Relaxed structures from a DFT study of the reaction Ru(acac)2(CO)2* → Ru(acac)2(CO)* + CO* on Ru(10-15) precovered with 5.9 O per nm²

They can include metastable forms and reference structures, such as a clean host or a free molecule. Learned potentials proposed many of the starting structures, and made any amorphous part.

A slab (O10Ru100), relaxed in rev-vdW-DF2 with the first 50 atoms held:
110
Lattice="14.2115 0 0 -6.4626 11.9131 0 0 0 27.5" pbc="T T F"
Ru 7.378 0.919 6
Ru 6.086 3.301 6
Ru 4.793 5.684 6
Ru 3.501 8.067 6
Ru 2.208 10.449 6
Ru 0.273 0.148 6.134
Ru -1.02 2.53 6.134
Ru -2.312 4.913 6.134
Ru -3.605 7.296 6.134
Ru -4.897 9.678 6.134
Ru 4.793 1.058 6.803
Ru 3.501 3.441 6.803
Ru 2.208 5.824 6.803
Ru 0.916 8.206 6.803
Ru -0.377 10.589 6.803
Ru 11.899 0.287 6.937
Ru 10.607 2.67 6.937
Ru 9.314 5.053 6.937
Ru 8.022 7.435 6.937
Ru 6.729 9.818 6.937
Ru 2.208 1.198 7.607
Ru 0.916 3.581 7.607
Ru -0.377 5.963 7.607
Ru -1.669 8.346 7.607
Ru -2.962 10.729 7.607
Ru 9.314 0.427 7.741
Ru 8.022 2.81 7.741
Ru 6.729 5.192 7.741
Ru 5.437 7.575 7.741
Ru 4.144 9.957 7.741
Ru -0.377 1.338 8.41
Ru -1.669 3.72 8.41
Ru -2.962 6.103 8.41
Ru -4.254 8.485 8.41
Ru -5.547 10.868 8.41
Ru 6.729 0.567 8.544
Ru 5.437 2.949 8.544
Ru 4.144 5.332 8.544
Ru 2.852 7.714 8.544
Ru 1.559 10.097 8.544
Ru 11.25 1.477 9.214
Ru 9.957 3.86 9.214
Ru 8.665 6.242 9.214
Ru 7.372 8.625 9.214
Ru 6.08 11.008 9.214
Ru 4.144 0.706 9.348
Ru 2.852 3.089 9.348
Ru 1.559 5.471 9.348
Ru 0.267 7.854 9.348
Ru -1.026 10.237 9.348
Ru 8.666 1.607 10.018
Ru 7.369 4.01 10.038
Ru 6.077 6.374 10.028
Ru 4.785 8.776 10.014
Ru 3.491 11.146 10.006
Ru 0.276 3.228 10.128
Ru -1.025 5.618 10.112
Ru -2.305 7.992 10.115
Ru -3.609 10.382 10.131
Ru 1.577 0.851 10.152
Ru 6.093 1.751 10.793
Ru 3.49 6.52 10.796
Ru 2.242 8.914 10.791
Ru 0.926 11.308 10.787
Ru 4.79 4.137 10.865
Ru 13.162 0.984 10.953
Ru 11.866 3.338 10.969
Ru 10.608 5.749 10.959
Ru 9.281 8.129 10.96
Ru 7.992 10.49 10.962
Ru 3.456 1.865 11.613
Ru 2.159 4.265 11.612
Ru 0.876 6.614 11.648
Ru -0.418 9.032 11.617
Ru -1.714 11.408 11.648
Ru 10.58 1.144 11.705
Ru 9.312 3.516 11.674
Ru 7.959 5.854 11.736
Ru 6.751 8.276 11.668
Ru 5.404 10.647 11.839
Ru -0.403 4.463 12.303
Ru -1.659 6.816 12.314
Ru -2.934 9.131 12.306
Ru 0.973 2.109 12.359
Ru -4.17 11.582 12.367
Ru 8.125 1.22 12.498
Ru 6.725 3.715 12.534
Ru 5.479 5.985 12.532
Ru 4.178 8.495 12.522
Ru 2.81 10.744 12.724
Ru 10.016 6.909 13.147
Ru 11.265 4.638 13.156
Ru 1.522 8.563 13.243
Ru 0.311 10.905 13.23
Ru 7.405 11.734 13.158
Ru 5.405 1.313 13.321
Ru 12.484 2.219 13.279
Ru 2.772 6.215 13.324
Ru 8.682 9.252 13.278
Ru 4.037 3.722 13.385
O 4.548 10.197 13.599
O 7.148 2.265 13.828
O 4.54 7.069 13.878
O -0.036 1.619 13.999
O 8.438 7.557 14.049
O -5.136 11 14.003
O 10.957 2.971 14.071
O 1.771 10.193 14.404
O 2.939 4.806 14.521
O 4.374 2.244 14.55
